| formula | symmetry | case | theory | remark | A(¹¹⁵In) principal value (smallest in magnitude) [MHz] | principal ¹¹⁵In hyperfine coupling constant of intermediate magnitude [MHz] | principal ¹¹⁵In hyperfine coupling constant of largest magnitude [MHz] |
|---|---|---|---|---|---|---|---|
| bixbyite In2O3 | Ia-3 | Co on In's site, charge +1, spin 1/2, on the In site with 6 O at a mean 2.18 Å, about S6 symmetry, nucleus: In with 6 O at 2.14 to 2.23 Å, 6.35 Å from the atom with the most spin, mean of 6 alike | DFT-HSE06 | the isotropic part lacks core polarization | 1.49 | 1.55 | 1.73 |